the largely disordered LaRu–a-Al<sub>2</sub>O<sub>3</sub> interface, interfacial oxygen 4.5 nm⁻² was studied in r2SCAN (remark: a learned potential made the glass), where its work function of the metal surface exposed by separating the interface equals 2.963 eV.
a TiRu(110) (Pm-3m)/CuAlTe<sub>2</sub>(110) (I-42d) stack was studied in r2SCAN+rVV10 (remark: this method failed a lab check: work of separation), where its ideal work of separation (W<sub>sep</sub>) equals 2.12 J/m².
Within r2SCAN+rVV10 with HSE06 band edges, Fe<sub>3</sub>Al<sub>2</sub>Si<sub>4</sub>(001) (Cmcm) on top of La<sub>2</sub>O<sub>3</sub>(0001) (P-3m1) (remark: this method failed a lab check: a barrier's change between two metals on one substrate) is found to have an electron barrier height of 1.93 eV and a hole barrier height of 3.34 eV.
La(001) on top of TiC(001) was studied in r2SCAN+rVV10, where its separation work equals 2.22 J/m², its effective work of adhesion min(W<sub>sep</sub>, 2γ_metal) equals 1.68 J/m², its equilibrium contact angle equals 0 deg and its metal–substrate distance equals 2.42 Å.